F7Fr3Sr2 (space group No. 139) by r2SCAN -> electrons per atom (filled shells, F 2p) 5.8, band centre from the valence band top (filled shells, F 2p) -0.71 eV
Ba2CeReO6 (space group C2/m) by r2SCAN+U -> mean Bader basin volume (Ba) 23.1 Å³, mean Bader basin volume (Ce) 15.3 Å³, mean Bader basin volume (Re) 10.9 Å³, mean Bader basin volume (O) 13.4 Å³
KO12P4Y (space group No. 15) by r2SCAN -> electron density of states mass 0.53 m_e, effective density of conduction states at 300 K 9.6e+18 per cm³, distance to the next conduction band 0.41 eV, hole mass 8.7 m_e, hole density of states mass 11 m_e, effective density of valence states at 300 K 9.2e+20 per cm³
HfMoN2 (space group No. 62) by r2SCAN -> field gradient Vzz (Hf) 11.5 ×10²¹ V/m², field gradient's asymmetry (Hf) 0.30, quadrupole coupling size (Hf) 937 MHz, highest NQR line (Hf) 199 MHz, field gradient Vzz (Mo) -3.67 ×10²¹ V/m², field gradient's asymmetry (Mo) 0.86